Ga₂In₂N₃As (space group Pmm2) was studied in HSE, where its electronic DOS in a window of about ±0.2 eV centered on the Fermi energy equals 0.083 states/eV per atom, its Voigt–Reuss–Hill shear modulus equals 53.58 GPa, its E_Hill equals 140.9 GPa, its ν_VRH equals 0.315, its Vickers hardness (empirical model) equals 8.091 GPa and its polycrystalline longitudinal elastic wave velocity v_l equals 5.574 km/s.

RbK2ReO4 (space group I-4) (+0.8% biaxial strain in the (001) plane) was studied in r²SCAN, where its atomic volume equals 19.4 Å3/atom.